DFT results

B3LYP-D4/C-PCM with no outer waters gives TiO(C6H4NO2)(OH)3²⁻ (aq) (distorted octahedral, singlet, ligand bound by 1 carboxyl O and 1 ring N; ligand, in any protonation state: picolinate) a O-H bond length of the most positive H of 0.967 Å, a zero-point energy of 350.0 kJ/mol and a coordination number of Ti of 6. B3LYP-D4/C-PCM with no outer waters gives aqueous [Mn(C2H5NO2)(OH)(H2O)4]²⁺ (octahedral, quintet, ligand bound by 1 carboxyl O, protonated at amine N; ligand, in any protonation state: glycinate) a O-H bond length of the most positive H of 0.973 Å, a zero-point energy of 513.4 kJ/mol and a coordination number of Mn of 6. B3LYP-D4/C-PCM with no outer waters gives [Zn(C5H7NO4)(H2O)3] dissolved in water (trigonal bipyramidal, singlet, ligand bound by 1 amine N and 1 carboxyl O; ligand, in any protonation state: L-glutamate) a O-H bond length of the most positive H of 0.972 Å, a zero-point energy of 534.9 kJ/mol and a coordination number of Zn of 5. B3LYP-D4/C-PCM with no outer waters gives [Ce(SO4)(OH)(H2O)7]⁺(aq) (tricapped trigonal prismatic, singlet, ligand bound by 1 sulfuryl O; ligand, in any protonation state: sulfate) a O-H bond length of the most positive H of 0.970 Å, a zero-point energy of 521.9 kJ/mol and a coordination number of Ce of 9. B3LYP-D4/C-PCM with no outer waters predicts that [WOCl2(OH)2(H2O)]- in aqueous media (distorted octahedral, S = 1/2) has a O-H bond length of the most positive H of 0.972 Å, a zero-point energy of 146.8 kJ/mol and a coordination number of W of 6. B3LYP-D4/C-PCM with no outer waters predicts that [Hf(C3H2O4)2(OH)(H2O)2]- in aqueous media (pentagonal bipyramidal, singlet, ligand bound by 4 carboxyl O; ligand, in any protonation state: malonate) has a O-H bond length of the most positive H of 0.971 Å, a zero-point energy of 445.3 kJ/mol and a coordination number of Hf of 7. B3LYP-D4/C-PCM with no outer waters predicts that [Ir(C3H4N2)(OH)(H2O)4]²⁺ in aqueous solution (octahedral, singlet, ligand bound by 1 ring N, protonated at ring N; ligand, in any protonation state: imidazole) has a O-H bond length of the most positive H of 0.975 Å, a zero-point energy of 501.3 kJ/mol and a coordination number of Ir of 6. B3LYP-D4/C-PCM with no outer waters gives [Sn(C2H4NO2)(OH)4]- in aqueous media (octahedral, singlet, ligand bound by 1 amine N and 1 carboxyl O; ligand, in any protonation state: glycinate) a O-H bond length of the most positive H of 0.970 Å, a zero-point energy of 318.3 kJ/mol and a coordination number of Sn of 6. B3LYP-D4/C-PCM with no outer waters predicts that [Bi(CH3N5)2(OH)2(H2O)]⁺(aq) (roughly square pyramidal, singlet, ligand bound by 2 ring N, protonated at ring N ×2; ligand, in any protonation state: 5-aminotetrazolate) has a O-H bond length of the most positive H of 0.970 Å, a zero-point energy of 471.3 kJ/mol and a coordination number of Bi of 5. B3LYP-D4/C-PCM with no outer waters gives [Au(C2H3O2)(OH)]- in aqueous media (linear, singlet, ligand bound by 1 carboxyl O; ligand, in any protonation state: acetate) a O-H bond length of the most positive H of 0.969 Å, a zero-point energy of 163.6 kJ/mol and a coordination number of Au of 2.